Calculations on Cr2GaSe4 (Fd-3m) with PBEsol+DMFT yield a largest lasting moment of a d shell in the paramagnet of 3.569 μB and a largest instantaneous moment of a d shell of 3.746 μB.

With DFT (PBEsol), we obtain for In substituting for Mg (site 1 of 3) in CaMg5As4 (P-3m1) (1 in 35) (remark: doubtful: the k-mesh, or the interpolation on it, may be too coarse) a net spin moment of the cell of 0.500 μB and a largest spin moment on one atom of 0.109 μB.

With DFT (LDA), we obtain for an Ir-for-Si substitution in chalcopyrite magnesium silicon phosphide (I$\bar{4}$2d, no. 122) (1/10 substitution) (remark: doubtful) a net spin moment of the cell of 0.001 μB and a largest spin moment on one atom of 0.000 μB.

With r2SCAN+SOC, we obtain for SrY$_2$Al$_9$ (R$\bar{3}$m, no. 166) a density of states within about 0.4 eV of the Fermi level of 0.417 states/eV per atom.

With hybrid DFT (HSE06), we obtain for a Zn-for-Al substitution (site 2 of 3) in TiCu$_6$Al$_6$ (C2/m, no. 12) (1/12 substitution) (remark: doubtful: it includes the strain energy of another functional's geometry) a substitution energy of 0.45 eV.

With DFT (LDA), we obtain for the (010) face of InGa$_2$Sb$_3$ (Cmc2$_1$, no. 36) (11.4-Å-thick slab) a computed smallest direct gap of 0.517 eV.

With HISS, we obtain for the (101) face of Mg$_5$Y (P4/mmm, no. 123) (10.0-Å-thick slab) a work function of 3.64 eV.

Calculations on the (010) face of Ti$_4$Ni$_2$P$_3$ (Amm2, no. 38) (16.1-Å-thick slab) with HSEsol yield a density of states within about 0.2 eV of the Fermi level of 0.427 states/eV per atom.

Calculations on KCd$_2$Zn$_2$As$_3$ (R$\bar{3}$m, no. 166) with hybrid DFT (HSE06) yield a lattice constant a of 4.259 Å, a lattice constant c of 37.84 Å, a density of 5.191 g/cm³, a mean distance to the nearest neighbour of 2.682 Å and a shortest distance between two atoms of 2.484 Å.

With WC, we obtain for PdNi$_4$S$_8$ (F$\bar{4}$3m, no. 216) a density of states within about 0.4 eV of the Fermi level of 0.510 states/eV per atom.

Calculations on the (110) surface of ScHfCuGa (F-43m) (9.2 Å film) with hybrid DFT (HSE06) yield a net moment of 0.21 μB/atom.

Calculations on neutral antisite Al on the P sublattice (site 2 of 4) in Ga$_5$AlP$_6$ (Pmm2, no. 25) (24-atom supercell) with hybrid DFT (HSE06) (remark: doubtful: the moment doesn't fit the electron count, so bands are partly filled on this k-mesh) yield a computed widest gap near the Fermi level of 0.280 eV, a computed gap between filled and empty levels of 0.000 eV, a net spin moment of the cell of 1.5 μB and a largest spin moment on one atom of 0.124 μB.

With DFT (PBEsol), we obtain for Sc$_2$AlN$_3$ (I4/mmm, no. 139) a bulk modulus of 218 GPa.

With DFT (PBEsol), we obtain for a neutral Te vacancy (3-fold site) in RhAgTe4 (P2/m) (24-atom cell) a density of states within about 0.4 eV of the Fermi level of 0.457 states/eV per atom.

Calculations on the (010) face of yttrium zirconate (C2/m, no. 12) (14.1-Å-thick slab) with DFT (LDA) yield an electron affinity of 2.37 eV.

Calculations on Ge substituting for Pt in Pt2Si3 (P63/mmc) (1 in 12) with OFR2 yield a density of states within about 0.4 eV of the Fermi level of 0.280 states/eV per atom.

Calculations on a S-for-O substitution (site 4 of 4) in Cu$_2$InGaO$_4$ (Imm2, no. 44) (1/16 substitution) with DFT (r2SCAN) yield a lattice constant a of 3.157 Å, a lattice constant b of 23.25 Å, a lattice constant c of 5.523 Å, a mean distance from the doped site to its 4 nearest neighbours of 2.282 Å and a change in volume per atom of 3.338 %.

With HISS, we obtain for a (100)-cut slab of LaAg$_2$Zn$_2$ (thickness t ≈ 8 Å (ordered-cell indices), Au substitution at the outermost Ag sites) a computed band gap of 0.00 eV.

Calculations on the (100) surface of AlBP2 (Pmn21) (8.6 Å film) with SCAN+rVV10 yield an ionization energy of 5.57 eV.

Calculations on a neutral vacancy on the Zr sublattice in BaZrWN$_4$ (P2$_1$/m, no. 11) (28-atom cell, chemical potentials of the pure elements) with DFT (r2SCAN) yield a defect formation energy of 10.79 eV.

With hybrid DFT (HSE06), we obtain for ZrTi$_3$Co$_2$Ni$_2$Ge$_4$ (Pm, no. 6) a volume of 14.0 Å³/atom.

Calculations on RhGa4 (P-421c) with SCAN yield a density of states within about 0.2 eV of the Fermi level of 0.258 states/eV per atom.

Calculations on Sr$_6$RhSb$_2$ (P$\bar{6}$2m, no. 189) with DFT (PBEsol) yield a volume of 33.6 Å³/atom.

With DFT (PBEsol), we obtain for the (010) surface of Li3TaO4 (C2/m) (6.1 Å film) an ionization energy of 6.80 eV.